DFT results

According to SevenNet-l3i5 (machine-learned potential), a P dopant on a Se site (PSe) (site 4 of 4) in trigonal ordered In0.25Ga0.75Se (space group P3m1, #156) (site fraction 1/16) (remark: doubtful: it includes the strain energy of another functional's geometry) has a substitution energy E_sub of 1.33 eV.
According to MACE-MPA-0 (machine-learned potential), the (001) surface of ZnSnSb2 (space group P-4m2) (4.7 Å film) has a surface energy γ of 0.10 J/m².
At the MACE-MPA-0 (machine-learned potential) level, orthorhombic ordered Sn0.5Si0.25Ge0.25O2 (space group Immm, #71) shows a mean atomic volume of 10.7 Å³ per atom.
At the r2SCAN+D3(BJ) level, a Bi dopant on a Se site (BiSe) in trigonal ordered Zr0.5Ti0.5S1.5Se0.5 (space group P3m1, #156) (site fraction 1/4) shows a substitution energy E_sub of 2.41 eV.